First-principles data

[r²SCAN+U] FeGeLiO4 (Pnma): largest atomic magnetic moment = 3.99 μB, net magnetization = 0.00 T, energetic preference for ferromagnetism over the lowest-lying alternative ordering = -82 meV per magnetic atom